Calculated properties

compound & space group & method & result \\
\hline
AlVO$_3$ & C2/m & SevenNet-0 (machine-learned potential) & polycrystalline shear modulus in the Voigt-Reuss-Hill approximation 30.16 GPa; isotropic Young's modulus in the Voigt–Reuss–Hill (VRH) scheme 85.23 GPa; ω$_{max}$(Γ) of the simulation cell 675.3 cm⁻¹; Poisson's ratio (Voigt–Reuss–Hill average) 0.413; polycrystalline longitudinal sound velocity 6.991 km/s; transverse sound velocity v$_t$ of the polycrystalline aggregate 2.691 km/s \\
Sn$_{14}$SiC & I$\bar{4}$2m & PET-OMat-S (machine-learned potential) & polycrystalline shear modulus in the Voigt-Reuss-Hill approximation 22.24 GPa; isotropic Young's modulus in the Voigt–Reuss–Hill (VRH) scheme 56.32 GPa; ω$_{max}$(Γ) of the simulation cell 410.1 cm⁻¹; ΔE$_{mix}$ vs. P$\bar{4}$m2 Sn$_7$Si and P$\bar{4}$m2 Sn$_7$C -15.77 meV atom⁻¹; Poisson's ratio (Voigt–Reuss–Hill average) 0.266; Vickers hardness H$_V$ from an empirical formula 3.359 GPa \\